r²SCAN+U gives Ba4ScU3O12 (C2/m) an average QTAIM charge of Ba of 1.57 e, an average QTAIM charge of Sc of 2.12 e, an average QTAIM charge of U of 2.59 e and an average QTAIM charge of O of -1.35 e.

r²SCAN gives Mg3Pd2Zn4 (C2/m, no. 12) a bulk modulus of 80 GPa.

r²SCAN predicts that Hf3Ru4Ga (Pmmm, no. 47) has an absorptive part of the interband relative permittivity at 3 eV of 20 and an absorptive part of the interband relative permittivity at 5 eV of 15.

r²SCAN shifted to the HSE06 gap predicts that orthorhombic indium molybdate has a long-wavelength index of refraction of 1.82, a high-frequency dielectric constant of 3.30, an index of refraction at 589 nm of 1.85, a Δn(λ → ∞) of 0.008, an optical anisotropy Δn (589 nm) of 0.009 and a Vd of 30.